Simulation summary

BiIrSe in P213, #198, temperature: 300 / DFT (r2SCAN) / largest eigenvalue of κ_lat (r2SCAN, phonon BTE, T = 300 K) 11.82 W/(m·K) / isotope-pure κph at T = 300 K, averaged over directions (BTE, r2SCAN) 11.89 W/(m·K) / relative weight of four-phonon processes in the scattering of heat-conducting phonons at 300 K (r2SCAN Boltzmann transport) 3.0 % / phonon mean free path at which the normalized cumulative κL reaches 0.5 (BTE with r2SCAN, T = 300 K) 124.5 nm / κL along a at 300 K (BTE, r2SCAN) 11.82 W/(m·K) / lattice contribution to the thermal conductivity along b at 300 K (Boltzmann transport, r2SCAN meta-GGA) 11.82 W/(m·K)